Cu4TiSe4 [P-43m] by r2SCAN => density 5.80 g/cm³, energy above competing phases 6 meV/atom, cohesive energy 3.95 eV/atom
Y2CF2 [No. 164] by r2SCAN+D4 => density 5.18 g/cm³, energy above competing phases -108 meV/atom